| Crystal | Symmetry | Case | Functional | Remark | Result | lab value |
|---|---|---|---|---|---|---|
| Ir3Pd | Pm-3m, no. 221 | - | GGA-PBEsol | - | softest optical mode frequency at q = 0 (negative if unstable) 111.9 cm-1 | - |
| In3Al5Sb8 | P3m1 | - | PET-MAD-S 1.6 (machine-learned potential) | - | formation enthalpy -0.23 eV/atom | - |
| Na3Li2Cl5 | C2/m | - | PET-OMat-S (machine-learned potential) | - | volume 20.7 Å³ per atom | - |
| 27R-SiC | - | - | GGA-PBEsol | - | computed bandgap 1.91 eV | SiC (phase not stated): band gap = 2.86 eV (298 K, one of two polymorphs) |
| GeHfO4 | P-3m1, no. 164 | pressurized to 2 GPa | GGA-PBE | - | c 10.26 Å; ρ 3.438 g cm⁻³; average distance from the Hf site to its 4 nearest neighbors 1.925 Å | - |
| CuAu-ordered Ga0.5Al0.5N | - | - | LDA | - | volume 10.7 Å³ per atom | - |
| YScGaN3 | I4mm, no. 107 | - | GGA-PBE | doubtful | ⟨ε_∞⟩ 12.47 | - |
| ReMoWO9 | P3m1, no. 156 | - | r²SCAN | - | D(E) averaged from about 0.4 eV below to about 0.4 eV above E_F 0.141 states/eV per atom | - |
| PbSi5 | P3m1, no. 156 | - | GGA-PBEsol | - | C33 143.9 GPa; C44 35.29 GPa; ν_VRH 0.289; longitudinal sound velocity v_l (polycrystalline) 5.320 km s⁻¹; polycrystalline shear wave velocity 2.899 km s⁻¹; Debye characteristic temperature from elastic data 340.1 K | - |
| GeSSe | P3m1, no. 156 | with the lattice vectors of SnSSe | LDA | - | softest optical mode frequency at q = 0 (negative if unstable) 130.6 cm-1 | - |
| Al2B2N3As | R3m | at 2 GPa | PBE+D3(BJ) | - | ΔV/V_0 -1.855 % | - |
| Cs2AgLaCl6 | Fm-3m, no. 225 | - | PET-OMat-S (machine-learned potential) | - | formation enthalpy -2.05 eV/atom | - |
| NaLaHfSnO6 | I-4, no. 82 | +0.8% axial strain in the [110] direction | MS2 | doubtful | hole effective mass (harmonic mean over directions) 1.835 m0 | - |
| TlGaS2 | P-6m2, no. 187 | - | PBE+D3(BJ) | doubtful: the gap is so narrow that the bands may be inverted | hole effective mass (harmonic mean over directions) 0.125 m0 | - |
| TiO2(B) | C2/m, no. 12 | +1.6% biaxial strain parallel to (001) | PET-OMat-S (machine-learned potential) | - | E_strain 6.314 meV per atom; mean biaxial stress (tension positive) 5.035 GPa | - |
| Zr3Mo2N5 | R-3m, no. 166 | -0.5% biaxial strain parallel to (0001) | optB88-vdW | - | D(E) averaged from about 0.2 eV below to about 0.2 eV above E_F 0.479 states/eV per atom | - |